Simulation summary

SCAN run on intermetallic Fe₂Mn₃Ni₃ (space group P4̄m2, tetragonal), lattice fixed to that of Fe₂Pt₃Ni₃ finished: calculated band gap = 0.00 eV
PBEsol run on magnesium cobalt oxide MgCoO₂ (space group P4/mmm, tetragonal) finished: calculated band gap = 0.00 eV
GW (G0W0@LDA) run on HfSiO4 (space group Cmmm) finished: calculated band gap = 4.12 eV; vs measured: HfSiO4 (amorphous): band gap 6.0 eV
PBE run on NaLaAsI (space group P4/mmm) finished: calculated band gap = 0.27 eV
LDA run on gallium aluminum antimonide Ga₂AlSb₃ (space group Imm2, orthorhombic), under an applied pressure of 1.5 GPa finished: calculated band gap = 0.24 eV
r2SCAN run on ordered In₀.₈₇₅Al₀.₁₂₅N (space group Pm, monoclinic), +0.5% isotropic strain within the (001) plane finished: calculated band gap = 0.37 eV
PBE run on intermetallic HfZr₃Au₆In₆ (space group I4̄2m, tetragonal), -2.4% isotropic strain within the (001) plane finished: calculated band gap = 0.00 eV
HSE06+D3(BJ) run on InAl2As2Bi (space group P3m1), on the lattice of InAl2As2Sb finished: calculated band gap = 0.00 eV
LDA run on vanadium niobium sulfide VNbS₄ (space group Cmmm, orthorhombic), under an applied pressure of 4 GPa finished: calculated band gap = 0.00 eV
HSE06@PBE run on lutetium aluminum oxide LuAl₃O₆ (space group R3, rhombohedral) finished: calculated band gap = 6.81 eV
LDA run on mercury phosphide HgP₄ (space group P2₁/c, monoclinic) finished: calculated band gap = 0.32 eV
PBEsol run on ruthenium chromium cobalt silicide RuCrCoSi (space group F4̄3m, cubic) finished: calculated band gap = 0.00 eV
PBEsol run on cadmium indium aluminum oxide CdInAlO₄ (space group R3m, rhombohedral) finished: calculated band gap = 1.04 eV
HSEsol run on Sr₂NaSiBr (space group P4mm, tetragonal) finished: calculated band gap = 0.00 eV
r2SCAN run on Ni3Au3Sn2 (space group R-3m), +0.75% biaxial strain in the (11-20) plane finished: calculated band gap = 0.00 eV
WC run on RbCuTiN2 (space group P-4m2) finished: calculated band gap = 0.76 eV